First-principles data

At the r2SCAN level, ZnAlMoO4 [P-4m2] shows a shear modulus G of 95 GPa and an elastic modulus of 248 GPa.
According to r2SCAN, ordered Mg0.75Cd0.25O [I4/mmm] has a shear modulus G of 98 GPa and an elastic modulus of 244 GPa.
According to r2SCAN+rVV10, MnSn3O8 [Pmmm] (remark: the crystal is unstable) has an O2 release energy of 1.88 eV per molecule.
According to TASK, Pt3Ti2Ta2O12 [Pn-3] has a calculated TASK lowest direct band gap minus fundamental band gap of 0.00 eV.
At the r2SCAN level, Se2S(100) surface [C2] shows an ionization energy of 5.50 eV.
At the r2SCAN+rVV10 level, NaBi3O8 [C2/m] shows a V/N of 13.5 Å3/atom.
According to r2SCAN, CaCu3Co4O12 [Im-3] has a bulk elastic modulus of 231 GPa.
At the the study of a defect (r2SCAN+rVV10, against HSE06's band edges, with one trapped carrier's self-interaction removed) level, Zr on Ta's site in Ta3O7Br [Cmcm] shows a mid-gap defect formation energy in the most favourable chemical-potential limit of 1.02 eV.
According to r2SCAN+rVV10, K2PbSnBr2Cl4(11-1) surface [P1] has a surface energy γ of 0.25 J m-2.
At the r2SCAN level, Ba3SrRu2O9 [P6_3/mmc] shows a theoretical density of 5.98 g/cm³, an energy above the convex hull of competing phases of -37 meV per atom and an E_coh of 5.37 eV per atom.
According to HSE06, Ga2SiO5 [Pnnm] has a calculated bandgap of 4.51 eV.
At the r2SCAN level, Er3Ni13B2 [P6/mmm] (remark: 4f moments left out; the magnetic order is undecided) shows a net magnetization of 0.00 μB/atom.
According to GW (G0W0@r2SCAN), brizziite (NaSbO3) (start: r²SCAN) has a calculated bandgap of 5.29 eV. Experiment gives it a band gap of 3.6 eV (ilmenite).
At the r2SCAN level, HfW2O6 [P2_1/c] shows a shear modulus G of 126 GPa and an elastic modulus of 327 GPa.
According to r2SCAN, Pd5ZnAl5 [P3m1] has a theoretical density of 7.39 g/cm³, an energy above the convex hull of competing phases of 62 meV per atom, an E_coh of 4.41 eV per atom and a total density of states (TDOS) at EF of 0.37 per eV per atom.
According to the study of a defect (r2SCAN+rVV10, against HSE06's band edges), interstitial H in BTe [C2/m] has a mid-gap defect formation energy in the most favourable chemical-potential limit of 2.06 eV.
At the r2SCAN level, AcAl2(100) surface [Fd-3m] shows a surface energy γ of 1.06 J m-2.
According to HSE06, AuTi2(PO4)3 [R-3c] has a net magnetization of 0.00 μB/atom.
At the r2SCAN+U+rVV10 level, K2Ni7O14 [R-3] shows a bulk elastic modulus of 69 GPa.
At the r2SCAN+rVV10 level, Al3IrTe6(21-30) surface [P-31c] (remark: may be polar) shows a surface energy γ of 0.42 J m-2.
At the r2SCAN level, Hf5AgSn3 [P6_3/mcm] shows a calculated bandgap of 0.00 eV.
According to PBEsol, ZrTaIr2SnSb(201) surface [P-4m2] (remark: may be polar) has a surface energy γ of 2.10 J m-2.
According to r2SCAN, the (211) surface of Y2AuAl [Fm-3m] has a surface energy γ of 1.19 J m-2.
At the HSE06 with spin-orbit coupling level, Cu2B2SeS3 [C2] shows a calculated bandgap of 2.56 eV.